compound  system  theory  remark  C_Q(¹⁷O) [MHz]  electric field gradient asymmetry parameter
amorphous InGaZnO4  O atom (bonded to 1 In, 1 Ga and 1 Zn; 3.93 Å from the defect) at an O vacancy holding one H (charge -1; as H on metal; the missing O was bonded to 3 In; nearest metals In at 1.9 Å, In at 2.0 Å, In at 2.2 Å, Zn at 3.0 Å and In at 3.1 Å)  r²SCAN  such values missed their lab check; a learned potential made the glass; it may ionize in a larger cell; metals trap two of the electrons, and in HSE06 such forms are almost never as stable as charge +1  3.82  0.86